{"compound": "AlN (10-10) slab with every top Al bonded to one OH and every top N to one H, after swapping 4.3 OH/nm² for Br", "system": "simulation cell with a 0.93 nm² cross-section parallel to the surface", "method": "rev-vdW-DF2//r2SCAN+rVV10", "remark": "the starting surface has a lower form", "change in the vacuum level from the unmodified surface, with potentials aligned deep in the slab [eV]": 0.95}